Task: estimate the DFT (r2SCAN) result for an In atom (bonded to 5 O; to 6 O without the defect; 2.43 Å from the defect) at an O vacancy (charge +2; the missing O was bonded to 2 In and 1 Zn; nearest metals Zn at 2.1 Å, In at 2.2 Å, In at 2.4 Å, Ga at 3.1 Å and Ga at 3.4 Å) in amorphous form of InGaZnO4 (remark: not checked against measurements; a learned potential made the glass; without the cell's charged background, about 0.2 eV higher per unit of positive charge; with the core hole its sign may differ).
Answer: initial-state In 1s core-level shift (CLS) from the mean In binding energy in the defect-free film 0.15 eV and initial-state In 1s core-level binding energy shift relative to the same atom in the defect-free structure 0.63 eV